First-principles data

Task: estimate the transition-state theory on rev-vdW-DF2//r²SCAN+rVV10 result for the reaction [C2H3O2]* + Ru(PhEt)(Et-chd) → [C2H3O2]Ru(PhEt)* + Et-chd (Ru(PhEt)(Et-chd) = (1-ethyl-1,4-cyclohexadiene)(ethylbenzene)ruthenium) at a full inhibitor layer of acetic acid (bound by AcOH + NH2* → C2H3O2* + NH3; 4.3 per nm²) on NH2/NH-terminated amorphous Si3N4 (4.3 NH2/nm², 4.3 NH/nm²) (lateral cell area 1.16 nm², under 10 Pa of gas) (remark: not checked against measurements; crowded by its periodic images; from a constrained structure, not a true saddle; its edge-sharing tetrahedra may be unusually reactive; one patch of a glass that a learned potential made; the products lie above the transition state; the slab has a lower form; with estimated vibrations).
Answer: lg(r_net / s⁻¹) per site, competing pathways excluded, T = 150 °C -21.3, lg(r_net / s⁻¹) per site, competing pathways excluded, T = 250 °C -17.2 and lg(r_net / s⁻¹) per site, competing pathways excluded, T = 350 °C -14.4

Task: estimate the transition-state theory on optB88-vdW//r²SCAN+rVV10 result for the reaction [C2F3O2]* + MoO2Cl2 → Cl* + [C2F3O2]MoO2Cl at a full inhibitor layer of CF3COOH (bound by CF3COOH + OH* → C2O2F3* + H2O; 3.4 per nm²), less one molecule per cell, on OH-terminated amorphous SiO2 (4.1 OH nm⁻²) (lateral cell area 1.45 nm², under 10 Pa of gas) (remark: not checked against measurements; an unconfirmed saddle; one patch of a glass that a learned potential made; the slab has a lower form; with estimated vibrations).
Answer: lg(r_net / s⁻¹) per site, competing pathways excluded, T = 250 °C -8.5, lg(r_net / s⁻¹) per site, competing pathways excluded, T = 400 °C -6.9 and lg(r_net / s⁻¹) per site, competing pathways excluded, T = 550 °C -5.8

Q: What does transition-state theory on rev-vdW-DF2//r²SCAN+rVV10 give for the reaction AlEt3 → AlEt2* + Et* (AlEt3 = triethylaluminium) at a full inhibitor layer of butanethiol (bound by BuSH → C4H9S* + ½ H2; 5.9 per nm²) on bare molybdenum(110) (lateral cell area 1.54 nm², under 10 Pa of gas) (remark: not checked against measurements; a higher saddle may lie on the way; an unconfirmed saddle; the inhibitors move aside, over an unknown barrier; the product can fall back, so it assumes a further step that takes 1 s; with estimated vibrations)?
A: The lg(r_net / s⁻¹) per site, competing pathways excluded, T = 150 °C is -40.0, the lg(r_net / s⁻¹) per site, competing pathways excluded, T = 250 °C is -35.3 and the lg(r_net / s⁻¹) per site, competing pathways excluded, T = 350 °C is -32.0.

Task: estimate the transition-state theory on optB88-vdW//r²SCAN+rVV10 result for the reaction [C2H5O]* + RuCp2 → C5H5* + [C2H5O]Ru(C5H5) (RuCp2 = bis(cyclopentadienyl)ruthenium) at a full inhibitor layer of ethanol (bound by EtOH → C2H5O* + ½ H2; 6.7 per nm²), less one molecule per cell, on bare TiN(100) surface (lateral cell area 1.78 nm², under 10 Pa of gas) (remark: not checked against measurements; a lower path may exist; from a constrained structure, not a true saddle; its electronic state is in doubt; the final products' energy is unknown; with estimated vibrations).
Answer: lg(r_net / s⁻¹) per site, competing pathways excluded, T = 150 °C -45.2, lg(r_net / s⁻¹) per site, competing pathways excluded, T = 250 °C -36.5 and lg(r_net / s⁻¹) per site, competing pathways excluded, T = 350 °C -30.6

Q: What does transition-state theory on HSE06-D3(BJ)//r²SCAN+rVV10 give for the reaction Hf(NMe2)4 → HfC8H24N4(H)* (in which the surface's O-H bond parts, with what it took from the surface in brackets; Hf(NMe2)4 = tetrakis(dimethylamido)hafnium) at a full inhibitor layer of butanethiol (bound by BuSH + OH* → C4H9S* + H2O; 3.3 per nm²) on OH-terminated amorphous HfO2 (6.7 OH nm⁻²) (lateral cell area 1.19 nm², under 10 Pa of gas) (remark: not checked against measurements; one patch of a glass that a learned potential made; the product can fall back, so it assumes a further step that takes 1 s; with estimated vibrations)?
A: The lg(r_net / s⁻¹) per site, competing pathways excluded, T = 150 °C is -2.9, the lg(r_net / s⁻¹) per site, competing pathways excluded, T = 250 °C is -6.4 and the lg(r_net / s⁻¹) per site, competing pathways excluded, T = 350 °C is -8.7.

Q: What does transition-state theory on r²SCAN+rVV10 give for the reaction MoCl5 → MoCl5* (between the inhibitors) at a full inhibitor layer of butanal (bound by butanal → C4H7O* + ½ H2; 3.8 per nm²) on bare ruthenium(0001) (lateral cell area 1.57 nm², under 10 Pa of gas) (remark: not checked against measurements; from a constrained structure, not a true saddle; the adsorbed precursor is ionized, so this holds only at about one per cell; the product can fall back, so it assumes a further step that takes 1 s; the top may be a constrained point on the way into the layer; with estimated vibrations)?
A: The lg(r_net / s⁻¹) per site, competing pathways excluded, T = 250 °C is 4.1, the lg(r_net / s⁻¹) per site, competing pathways excluded, T = 400 °C is 2.1 and the lg(r_net / s⁻¹) per site, competing pathways excluded, T = 550 °C is -0.8.

Q: What does transition-state theory on r²SCAN+rVV10 give for the reaction [C2H3O2]* + MoF6 → F* + [C2H3O2]MoF5* at a full inhibitor layer of acetic acid (bound by AcOH → C2H3O2* + ½ H2; 7.4 per nm²) on bare tungsten(110) (lateral cell area 1.48 nm², under 10 Pa of gas) (remark: not checked against measurements; each molecule is taken to wait as the bound ion; the adsorbed precursor is ionized, so this holds only at about one per cell; with estimated vibrations)?
A: The lg(r_net / s⁻¹) per site, competing pathways excluded, T = 250 °C is -18.7, the lg(r_net / s⁻¹) per site, competing pathways excluded, T = 400 °C is -12.0 and the lg(r_net / s⁻¹) per site, competing pathways excluded, T = 550 °C is -9.2.

Q: What does transition-state theory on optB88-vdW//r²SCAN+rVV10 give for the reaction O-H* + PH2(tBu) → O-PH(tBu)* + H2 (PH2(tBu) = (tert-butyl)phosphine) on amorphous Al2O3 with 7.2 OH per nm² (1.11 nm² cell, gas at 10 Pa) (remark: r2SCAN+rVV10 missed its lab check on sticking probabilities; a lower path may exist; one patch of a glass that a learned potential made; the slab has a lower form; with estimated vibrations)?
A: The lg(r_net / s⁻¹) per site, competing pathways excluded, T = 150 °C is -18.6, the lg(r_net / s⁻¹) per site, competing pathways excluded, T = 250 °C is -15.3, the lg(r_net / s⁻¹) per site, competing pathways excluded, T = 350 °C is -13.0 and the lg(r_net / s⁻¹) per site, competing pathways excluded, T = 450 °C is -11.4.

Q: What does transition-state theory on rev-vdW-DF2//r²SCAN+rVV10 give for the reaction Hf(NMe2)4 → Hf(NMe2)3* + NMe2* (Hf(NMe2)4 = tetrakis(dimethylamido)hafnium) at a full inhibitor layer of acetylacetone (enol) (bound by Hacac → C5H7O2* + H*; 2.6 per nm²) on clean (001) surface of C54-TiSi2 (lateral cell area 1.57 nm², under 10 Pa of gas) (remark: not checked against measurements; no saddle was found; the product can fall back, so it assumes a further step that takes 1 s; the products lie above the transition state; the slab has a lower form; with estimated vibrations)?
A: The lg(r_net / s⁻¹) per site, competing pathways excluded, T = 150 °C is -48.4, the lg(r_net / s⁻¹) per site, competing pathways excluded, T = 250 °C is -42.8 and the lg(r_net / s⁻¹) per site, competing pathways excluded, T = 350 °C is -38.9.

Q: What does transition-state theory on r²SCAN+rVV10 give for the reaction RuCp2 → C10H9Ru* + H* (by C-H scission; RuCp2 = bis(cyclopentadienyl)ruthenium) at a full inhibitor layer of butanethiol (bound by BuSH → C4H9S* + ½ H2; 6.1 per nm²) on bare copper(111) (lateral cell area 1.48 nm², under 10 Pa of gas) (remark: not checked against measurements; a surface atom is drawn up, over an unknown barrier; from a constrained structure, not a true saddle; the final products' energy is unknown; with estimated vibrations)?
A: The lg(r_net / s⁻¹) per site, competing pathways excluded, T = 150 °C is -52.0, the lg(r_net / s⁻¹) per site, competing pathways excluded, T = 250 °C is -42.0 and the lg(r_net / s⁻¹) per site, competing pathways excluded, T = 350 °C is -35.2.